Simulation summary

Antimony substituting for bismuth in Ti6PdBi [Pm-3, No. 200] (1 in 4) was studied in DFT (PBEsol), where its DOS near E_F (about ±0.4 eV) equals 1.121 states/eV per atom. Within DFT (PBEsol), Y4SnSbSeS [P2/m, No. 10] is found to have a DOS near E_F (about ±0.4 eV) of 0.345 states/eV per atom, a shear modulus (VRH average) of 40.66 GPa, a Young's modulus E in the Hill approximation of 102.6 GPa, a maximum zone-centre phonon frequency ω_max of the modelled cell of 233.0 1/cm, a formation energy referenced to the P2/m phases of Y4SnSbSe2 and Y4SnSbS2 of 3.146 meV/atom and a Poisson's ratio (Voigt–Reuss–Hill average) of 0.262. Ca2RhPt3 [R-3m] was studied in rev-vdW-DF2, where its DOS near E_F (about ±0.4 eV) equals 0.537 states/eV per atom. Within HSE06 hybrid DFT, As substituting for Sn in SnGe2 [I41/amd] (1 in 10) is found to have a DOS near E_F (about ±0.4 eV) of 0.135 states/eV per atom. Cadmium substituting for tin in La2Ga2Sn [P4/mbm, No. 127] (1 in 6) was studied in MS0, where its DOS near E_F (about ±0.4 eV) equals 0.599 states/eV per atom. Within optB88-vdW, silver substituting for platinum in Sr6RhPt [P-31c, No. 163] (1 in 4) is found to have a DOS near E_F (about ±0.4 eV) of 0.634 states/eV per atom. Within LAK, Hf4Ru7Ge6 [Im-3m, No. 229] (remark: doubtful: the average over energy may be far from the value at the Fermi level itself, and can even change the other way) is found to have a DOS near E_F (about ±0.4 eV) of 0.401 states/eV per atom. Within DFT (PBEsol), Cr3S4-type tricobalt tetraselenide is found to have a DOS near E_F (about ±0.4 eV) of 0.775 states/eV per atom, a spin polarization ratio near the Fermi energy of -4.03 %, a shear modulus (VRH average) of 52.17 GPa, a Young's modulus E in the Hill approximation of 136.1 GPa, a largest single-site spin moment (m_max) of 0.203 μB and a Poisson's ratio (Voigt–Reuss–Hill average) of 0.304. Within DFT (PBEsol), a neutral vacancy on the niobium sublattice in NbW3 [P4_2/mmc, No. 131] (32-atom cell) is found to have a DOS near E_F (about ±0.4 eV) of 0.674 states/eV per atom. Within DFT (PBEsol), PtSi2 [Fm-3m, No. 225] is found to have a DOS near E_F (about ±0.4 eV) of 0.330 states/eV per atom. Cadmium substituting for copper (site 1 of 2) in famatinite-type Cu3AsSe4 (6.67% Cd) was studied in r2SCAN meta-GGA (remark: doubtful: the average over energy may be far from the value at the Fermi level itself, and can even change the other way), where its DOS near E_F (about ±0.4 eV) equals 0.337 states/eV per atom. Y2CuSe [P2_1/m, No. 11] was studied in HISS, where its DOS near E_F (about ±0.4 eV) equals 0.448 states/eV per atom.